{"formula": "P-3m1 SnS2(0001) on R-3c Al2O3(0001)", "xc": "r2SCAN+rVV10", "work of separation W_sep [J/m^2]": 0.401, "d_min (film–substrate) [angstrom]": 2.71, "interface dipole barrier [eV]": -0.729}
{"formula": "Mg2Zn2InNS4", "sg": "Pca21", "xc": "DFT-HSE06", "theoretical smallest direct band-gap energy E_g,dir [eV]": 2.45, "theoretical band gap with SOC [eV]": 2.43}
{"formula": "NiAs/InAs(001)", "xc": "DFT-r2SCAN", "specific interface energy γ_i [J/m^2]": 0.928}
{"formula": "Sc5Fe2Bi", "sg": "P4/mmm", "xc": "DFT-r2SCAN", "elastic shear modulus [GPa]": 41, "Young's modulus E [GPa]": 102}